Simulation summary

crystal & system & method & remark & initial-state Ga 1s core-level shift (CLS) from the mean Ga binding energy in the defect-free film [eV] & defect-induced initial-state shift in the Ga 1s binding energy of the same atom [eV] \\
\hline
a-InGaZnO$_{4}$ (cooling rate 3 K/ps) & Ga atom (bonded to 5 O; 3.82 Å from the defect) at an O vacancy holding two H (charge +2; as one H on metal and a hydroxyl; the missing O was bonded to 1 In, 1 Ga and 2 Zn; nearest metals Ga at 1.9 Å, Zn at 2.1 Å, Zn at 2.5 Å, In at 2.6 Å and Ga at 3.5 Å) & r2SCAN & not checked against measurements; a learned potential made the glass; includes a lasting rearrangement of the glass; without the cell's charged background, about 0.2 eV higher per unit of positive charge; with the core hole its sign may differ & -0.33 & 0.00 \\